Calculated properties

When the (110) surface of VAgAl2 (space group P4/mmm) (7.8 Å film) is calculated with HSE06 (remark: doubtful: it includes the strain energy of another functional's geometry), the surface energy γ is 1.6 J m⁻².
We ran r2SCAN on a (111) film of YbIn3 (about 8 Å thick) (remark: doubtful) and found that its electronic density of states near the Fermi level (within about 0.2 eV) is 1.211 states/eV per atom.
We ran PBEsol on a 2D form of MnTeMoO6 and found that its a is 5.037 Å, its lattice parameter b is 5.303 Å and its thickness d from the bottommost to the topmost atom is 7.616 Å.
We ran LDA on Li2MgZrSe2S2 (space group P2/m, No. 10) and found that its harmonic average of the effective mass of holes over crystal directions is 0.482 m0.
When the (100) surface of Pb2HgS3 (space group C2/m) (18.0 Å film) is calculated with LDA (remark: doubtful: it includes the strain energy of another functional's geometry), the surface energy γ is 0.5 J m⁻².
When Ba3CuIn (space group C2/m, No. 12) is calculated with r²SCAN+D3(BJ)-ATM, the electronic density of states near the Fermi level (within about 0.4 eV) is 0.990 states/eV per atom.
When the (110) surface plane of RuFeIrSi (space group F-43m, No. 216) (6.2 Å film) is calculated with PET-OMat-S (machine-learned potential), the surface energy γ is 1.7 J m⁻².
We ran HSE06 on neutral antisite Y on the Mn sublattice in YMn2B2 (space group I4/mmm, No. 139) (25-atom cell, from the pure elements) (remark: doubtful: it includes the strain energy of another functional's geometry) and found that its defect formation energy is 3.0 eV.
When the (110) surface of Fe5CoPt4 (space group Pmmm) (4.3 Å film) is calculated with r2SCAN, the electronic density of states near the Fermi level (within about 0.2 eV) is 0.787 states/eV per atom, the spin polarization near the Fermi level is -54.44 % and the maximum local spin moment is 3.483 μB.
We ran optPBE-vdW on Ti4In9Hg (space group Pm, No. 6) (close pair) (remark: doubtful: the average over energy may be far from the value at the Fermi level itself, and can even change the other way) and found that its electronic density of states near the Fermi level (within about 0.4 eV) is 0.736 states/eV per atom.
We ran r2SCAN on the (100) surface plane of NiAu2In (space group I4/mmm, No. 139) (6.1 Å film) and found that its surface energy γ is 1.1 J m⁻².
When the (100) surface plane of NiAgCu5 (space group I4mm, No. 107) (3.9 Å film) is calculated with HSE06, the calculated band-gap energy is 0.0 eV.